Computed values

According to r²SCAN, ScFe6Be6 (space group Immm) has a net spin moment of 0.87 Bohr magnetons per atom.
At the r2SCAN+rVV10 level, Bi2ScGaO6 (space group R3) shows a net spin moment of 0.00 Bohr magnetons per atom.